Simulation summary

β-phase ZrF₄(100), ligand transfer F* + SiCl2(CH3)2 → Cl* + SiFCl(CH3)2, which hands Cl to a top Zr atom (originally bonded to 6 F), 1.54 nm^2 surface supercell by r²SCAN+rVV10 -> new Cl–Zr bond length in the product 2.32 angstrom